Simulation summary

- Mg6RuTe2 (P-62m): DFT (r2SCAN) D(EF) 0.19 per eV per atom
- La3ON2 (P-3m1): DFT (r2SCAN) D(EF) 0.22 per eV per atom
- MgFe5 (F-43m): DFT (r2SCAN) D(EF) 1.35 per eV per atom
- MgCu2Ga (P63/mmc): DFT (r2SCAN) D(EF) 0.24 per eV per atom
- UNi4Zn (F-43m): DFT (r2SCAN) D(EF) 1.06 per eV per atom
- Mg2CuIn (P63/mmc): DFT (r2SCAN) D(EF) 0.26 per eV per atom
- HfZn2Al5 (C2/m): DFT (r2SCAN) D(EF) 0.31 per eV per atom
- MgPt7Ge2Bi2 (I4/mmm): DFT (r2SCAN) D(EF) 0.43 per eV per atom
- Hf2AgZn16 (R3m): DFT (r2SCAN) D(EF) 0.21 per eV per atom
- Pd3AgHg2 (Cmmm): DFT (r2SCAN) D(EF) 0.23 per eV per atom
- AgCuSn2Te4 (Fmm2): r2SCAN+rVV10 D(EF) 0.21 per eV per atom
- Ba4AlP4 (P42/nmc): r2SCAN+rVV10 D(EF) 0.78 per eV per atom